DFT results

Q: What does r2SCAN meta-GGA give for an O atom (bonded to 1 In, 1 Ga and 1 Zn; 2.77 Å from the defect) at interstitial H (charge -1; as H on metal; nearest metals In at 1.7 Å, Ga at 2.9 Å, In at 2.9 Å, Ga at 3.4 Å and Ga at 3.5 Å) in amorphous InGaZnO4 of low density (5.53 g/cm³) (remark: such values missed their lab check; a learned potential made the glass; usually not the lowest form at this charge; includes a lasting rearrangement of the glass)?
A: The ¹⁷O quadrupole coupling C_Q (eQV_zz/h) is 4.92 MHz and the asymmetry parameter of the nuclear quadrupole interaction is 0.85.